DFT results

Within r2SCAN, Ti$_5$InSe$_8$ in C2/m is found to have a band center ε_4p − E$_F$ of occupied Se states of -3.77 eV.

Within r2SCAN+rVV10, BiInBa$_2$P in P2$_1$/m is found to have a band center ε_6s − E$_F$ of occupied Bi states of -10.99 eV, a 6p orbital population per Bi atom (occupied states) of 4.0, a band center ε_6p − E$_F$ of occupied Bi states of -2.26 eV, a 3p orbital population per P atom (occupied states) of 4.6 and a band center ε_3p − E$_F$ of occupied P states of -2.13 eV.

Y$_3$C$_2$Sb in P6$_3$/mmc was studied in r2SCAN, where its band center ε_5p − E$_F$ of occupied Sb states equals -2.35 eV.

La$_6$As$_2$Te$_3$S in C2/m was studied in r2SCAN+rVV10, where its band center ε_4p − E$_F$ of occupied As states equals -2.67 eV, its 5s orbital population per Te atom (occupied states) equals 1.6, its band center ε_5s − E$_F$ of occupied Te states equals -11.96 eV, its 5p orbital population per Te atom (occupied states) equals 4.4, its band center ε_5p − E$_F$ of occupied Te states equals -3.66 eV and its 3p orbital population per S atom (occupied states) equals 4.5.